Calculations on an MFM capacitor at V = 0 (film: Pca21 Hf₀.₅Zr₀.₅O₂ (001), both electrodes: TiN (111) with Ti termination) (8 cation planes thick, ordered alloy, rock-salt TiN strained to fit the film, abrupt single-domain model, polarization counted from cubic fluorite, with Hf in place of all the outermost cations at its top interface) with LDA on r2SCAN+rVV10 geometries (remark: not checked against measurements) yield a difference between the polarities in the two interfaces' mean electron barrier (polarized up minus down) of 0.30 eV and an energy difference between the polarities (polarized up minus down) of 0.29 J/m².

With LAK ΔSCF on r2SCAN geometries, we obtain for an O atom (of a hydroxyl; neighbours Ga at 1.93 Å (which has 4 O), In at 2.21 Å (5 O); H at 0.974 Å; 0.97 Å from the defect) at interstitial H (charge +1; as a hydroxyl; nearest metals Ga at 2.4 Å, Ga at 2.6 Å, In at 2.6 Å, Zn at 2.8 Å and In at 3.3 Å) in a-InGaZnO (In:Ga:Zn = 1:4:1) (remark: a learned potential made the glass; includes a lasting rearrangement of the glass; without the cell's charged background, about 0.2 eV higher per unit of positive charge) a core-level O 1s binding-energy shift (relative to its element's mean in the defect-free film) of 1.72 eV.

With r2SCAN on HSE06 geometries, we obtain for the Sc–Ti complex (Sc_{Hf}–Ti_{Hf}) in ordered Hf₀.₅Zr₀.₅O₂ (space group #7) (polar orthorhombic phase, Hf and Zr in alternate (001) planes, charge 0, spin 1/2, about C1 symmetry, nucleus: O with 1 Hf at 2.02 Å, 1 Zr at 2.13 Å and 1 Sc at 2.16 Å, 2.71 Å from the atom with the most spin) (remark: a lower, rearranged state exists; the sign means little, as η is near 1) a quadrupole coupling eQVzz/h of ¹⁷O of -0.69 MHz.

Calculations on the elementary step CH₃OH* ⟶ CH₂OH* + H* on a Ru(0001) surface precovered with trimethylenemethane, C(CH2)3, at 2.9 nm⁻² (1.02 nm² cell, tmm: trimethylenemethane) with rev-vdW-DF2 yield a C-H distance in the transition state (breaking bond) of 1.46 Å, a magnitude of the transition state's imaginary frequency (rigid slab) of 945 cm-1, a net Bader charge on the adsorbate in the transition state of -0.19 e and a zero-point correction to the forward barrier of -0.15 eV.